When nitrogen in an interstitial position (N_i) in Fe2Pt (space group I41/amd) is calculated with r²SCAN, the E_bind (single N interstitial) is -0.06 eV, the V(host + one N atom) − V(host) is 5.7 Å3 and the ΔM_tot of the cell on adding one N atom is 0.94 Bohr magnetons.
We ran r2SCAN, with the LDA for the positron on bct elemental tin (space group I4/mmm) and found that its positron bulk lifetime τb is 193.1 ps.
We ran r²SCAN on TaNi2Ru (space group P4/mmm) and found that its crystallographic density Dx is 12.87 g cm⁻³, its E_compound − E_competing phases is -5 meV per atom, its cohesive energy Ec is 6.21 eV/atom and its DOS at the Fermi level is 0.64 per eV per atom.
When ordered Hf0.5Ti0.5W2(211) surface (space group F-43m) is calculated with r²SCAN, the surface energy is 3.30 J/m2.
We ran HSE06 on strontium diselenite (space group P-1) and found that its calculated band-gap energy is 4.74 eV.
When HoMnO3 (space group Pnma) is calculated with r2SCAN+rVV10, the m*_DOS,e is 2.94 m₀, the hole DOS mass is 4.01 m₀, the smallest splitting between the lowest and next conduction bands near the conduction band minimum is 0.41 eV, the smallest principal value of the conduction-band effective mass tensor is 0.60 m₀, the maximum directional electron effective mass is 7.10 m₀ and the energy of the lowest opposite-spin conduction state above the conduction band minimum is 0.00 eV.
When Ca2PtCu(100) surface (space group P21/m) is calculated with RPBE, the ΔE_ads(CO) at the RPBE level is -0.90 eV.
Experiment gives NiNb3S6 (P6322) a density of 5.15 g/cm³ (X-ray). When NiNb3S6 (space group P6322) is calculated with r²SCAN, the crystallographic density Dx is 5.05 g cm⁻³, the E_compound − E_competing phases is -9 meV per atom, the cohesive energy Ec is 5.34 eV/atom and the DOS at the Fermi level is 0.30 per eV per atom.
When HfTa5C5(010) surface (space group C2/m) is calculated with BEEF-vdW, on RPBE's structures, the H adsorption energy (BEEF-vdW) is -0.34 eV.
When PbThV2O8 (space group I-4m2) is calculated with r²SCAN, the net magnetization is 0.00 Bohr magnetons per atom.
When Ni3Pd2 (space group R-3m) is calculated with r²SCAN (remark: the magnetic order is undecided), the net magnetization is 0.00 Bohr magnetons per atom.
We ran the study of a defect (r2SCAN+rVV10, against HSE06's band edges) on interstitial Mg in As4S3 (space group Pnma) and found that its ΔHf of the defect at EF = E_VBM + Eg/2 in its most favorable growth limit is 2.41 eV and its energy to form the interstitial from its elemental reservoir at a mid-gap Fermi level is -0.66 eV.
We ran r²SCAN on LiPdCu (space group P3m1) and found that its crystallographic density Dx is 7.52 g cm⁻³, its E_compound − E_competing phases is 33 meV per atom, its cohesive energy Ec is 3.43 eV/atom and its DOS at the Fermi level is 0.24 per eV per atom.
When monoclinic terbium oxide hydroxide is calculated with HSE06 (remark: 4f levels left out), the calculated band-gap energy is 5.57 eV.
When Zr4NbGa3(100) surface (space group I4/mcm) is calculated with r²SCAN, the surface energy is 1.95 J/m2.
When interstitial Cl in Ag2In2Te3Se (space group C2) is calculated with the study of a defect (r2SCAN+rVV10, against HSE06's band edges), the ΔHf of the defect at EF = E_VBM + Eg/2 in its most favorable growth limit is 1.65 eV and the energy to form the interstitial from its elemental reservoir at a mid-gap Fermi level is 0.04 eV.
We ran HSE06 on Gd7LuGa8O24 (space group Cm) and found that its calculated band-gap energy is 5.70 eV.
When Sr5Ge2N6 (space group P212121) is calculated with G0W0 with spin-orbit coupling, the calculated band-gap energy is 2.95 eV.
When Sc5SbAs2 (space group Pnma) (nonmagnetic calculation) is calculated with r2SCAN+rVV10, the crystallographic density Dx is 4.91 g cm⁻³, the cohesive energy Ec is 4.84 eV/atom and the DOS at the Fermi level is 0.692 per eV per atom.
We ran HSE06 on Ca3SbBO3 (space group P63/mmc) (carriers: electrons) and found that its minimum vertical separation between the two lowest conduction bands near the CBM (HSE06, up to 5 eV) is 0.09 eV.
We ran HSE06 on tricadmium tellurate (space group P21/c) and found that its calculated band-gap energy is 2.44 eV.
We ran r2SCAN+rVV10 on the (100) surface of CuInSnSe4 (space group I-4) and found that its surface energy is 0.54 J/m2.
When RhSnS (space group P21/c) is calculated with r²SCAN, the bulk modulus K is 126 GPa.
When hydrogen in an interstitial position (H_i) in Ca5Sn2As6 (space group Pbam) is calculated with r2SCAN+rVV10, against HSE06's band edges, the ionisation energy of the defect's deepest level with respect to the closer band edge is 0.07 eV, the defect donor level below the conduction band edge is 0.07 eV, the acceptor charge transition level referenced to the VBM is 0.73 eV and the H⁺ interstitial formation energy at the valence band edge is 0.76 eV.